r2SCAN+rVV10 predicts that an unsupported 6-cation-layer slab model of the (0001) surface of α-Ga2O3 (corundum, R-3c) (planes indexed using lattice constants 5.0, 5.0, 13.4 Å, after adsorption of 1 HF on each face of the 22 Å² cell) (remark: not checked against measurements; sensitive to the arrangement of H; the k-mesh can miss a band edge) has a mean electron affinity χ of the two faces, referenced to the bulk conduction band minimum of 6.25 eV. r2SCAN+rVV10 predicts that Ca-doped rocksalt ZnO with 8.33% of the cation sites substituted (cell and ions relaxed to zero stress, single Zn44Ca4O48 SQS cell) (remark: this method missed its lab check) has an energy referenced to the wurtzite polymorph of 110.5 meV per formula unit. DFT (LDA) gives Hf0.5Zr0.5O2 in the monoclinic P21/c phase with cation-site fractions of 3.12% La and 3.12% Gd and a compensating O-site vacancy fraction of 1.56% (cell and ions relaxed to zero stress, single Hf15Zr15LaGdO63 SQS cell) a mean static relative permittivity at constant strain of 18.8, an ε_min^S (static, smallest principal value) of 15.7, an intermediate principal static κ at fixed strain of 19.7 and a largest principal low-frequency dielectric constant, clamped (fixed strain) of 21.0. PBE0-D3(BJ)/SMD//B3LYP-D4 predicts that the aqueous oxidation of the Si-Si bond of SiH2F-SiH3 (a cluster model of silicon) by peracetic acid (3 further explicit waters, etchant at 1 mol/L, multistep oxidation) (remark: this method missed its lab check) has a Gibbs energy of activation at 25 °C taken as the largest increase from the reactants or any preceding minimum of 61.5 kJ/mol and a lg(k/s⁻¹) per bond from Eyring theory at 25 °C and c(etchant) = 1 mol/L of 2.0.